Q: What does MACE-MPA-0 (machine-learned potential) give for a neutral nickel-on-yttrium antisite defect (NiY) in YNiCuZn (R3m) (pure-element reservoirs, 32-atom supercell)?
A: The E_f is 2.7 eV.

Task: estimate the DFT-PBEsol result for neutral xenon at an interstitial site (Xe_i) in SrCuBiSe3 (P-1) (pure-element reservoirs, 36-atom supercell).
Answer: E_f 1.8 eV